Computed values

Compound & Case & Theory & Remark & Energy barrier relative to the adsorbed reactants [eV] & TS energy relative to isolated reactants [eV] \\
\hline
SiO2(101) (α-cristobalite, 4.9 single silanols/nm²) & reaction O-AlBr2* + NH3 → O-AlBr(NH2)* + HBr (co-reactant's ligand exchange; following O-H* + AlBr3 → O-AlBr2* + HBr; the grafted Al is bonded to one O and one OH of the surface), periodic cell with a 1.63 nm² cross section & HSE06-D3(BJ)//r²SCAN+rVV10 & r2SCAN+rVV10 missed its lab check on barriers; a lower path may exist; the saddle covers only part of the step; the saddle may be that of another motion & 2.08 & 0.83 \\